Simulation summary

Within DFT-LDA, a neutral Mn vacancy (V(Mn)) in Mg2 Mn1 Ni3 (space group P63/mmc, hexagonal) (simulation box of 36 atoms) is found to have a DOS near EF (about ±0.4 eV) of 0.774 states/eV per atom, a spin polarization near the Fermi level of 1.98 %, a net spin magnetisation per cell of 19.18 Bohr magnetons and a largest atomic spin magnetic moment of 3.384 Bohr magnetons.